Simulation summary

Compound	Case	Functional	Remark	Average ICOHP of the intact O–Zr back bonds before surface modification (lifted surface O bonded to 2 added H) [eV]	Bond-averaged ICOHP after modification between a lifted surface O bound to 2 added H and the Zr neighbours to which it is still back-bonded [eV]
initially clean m-ZrO₂(1̄11) with an adsorbed HF density of 5.3 × 10¹⁴ cm⁻²	1.33 nm² cell	r²SCAN+rVV10	a rebuilt layer, which a real surface needn't reach; from a provisional projection	-3.83	-3.06